Relaxed structures from a DFT study of a free-standing 0.64 nm diameter [100] nanowire of Ni2Si (Pnma); 15 atoms per repeat

They can include metastable forms, forms that only their symmetry keeps from distorting, and reference structures, such as a clean host or a free molecule. Many lattices were held, and may come from another functional.

A wire (10 Ni and 5 Si atoms), relaxed in PBEsol:
15
Lattice="4.9354 0 0 0 18 0 0 -9 15.5885" pbc="T F F"
Si 3.938 3.115 5.045
Ni 2.665 4.81 5.803
Ni 0.162 4.805 5.891
Si 0.57 2.547 6.901
Si 1.399 6.512 6.949
Ni 3.837 6.632 6.882
Ni 3.006 2.599 7.014
Ni 1.495 4.34 7.817
Si 3.808 4.564 7.926
Ni 0.128 6.188 8.88
Ni 2.585 6.245 8.929
Ni 4.89 2.932 9.058
Ni 2.46 2.894 9.38
Si 1.267 4.636 10.155
Ni 3.791 4.682 10.284

A wire (10 Ni and 5 Si atoms), relaxed in r2SCAN:
15
Lattice="4.9354 0 0 0 18 0 0 -9 15.5885" pbc="T F F"
Si 3.946 3.095 5.046
Ni 2.665 4.795 5.79
Ni 0.159 4.79 5.892
Si 0.536 2.555 6.917
Si 1.403 6.511 6.929
Ni 3.827 6.625 6.859
Ni 2.983 2.59 7.004
Ni 1.504 4.338 7.818
Si 3.807 4.548 7.927
Ni 0.127 6.181 8.854
Ni 2.588 6.243 8.915
Ni 4.906 2.943 9.088
Ni 2.476 2.918 9.404
Si 1.271 4.659 10.169
Ni 3.805 4.712 10.301

A wire (10 Ni and 5 Si atoms, net moment 1.2 μB), relaxed in r2SCAN:
15
Lattice="4.9354 0 0 0 18 0 0 -9 15.5885" pbc="T F F"
Si 3.963 3.091 5.063
Ni 2.675 4.792 5.791
Ni 0.17 4.803 5.902
Ni 3.826 6.646 6.849
Si 0.56 2.55 6.893
Si 1.405 6.526 6.925
Ni 3.005 2.572 7.032
Ni 1.517 4.325 7.821
Si 3.808 4.556 7.89
Ni 0.114 6.142 8.845
Ni 2.581 6.232 8.906
Ni 4.892 2.968 9.067
Ni 2.477 2.914 9.422
Si 1.258 4.676 10.182
Ni 3.755 4.705 10.325
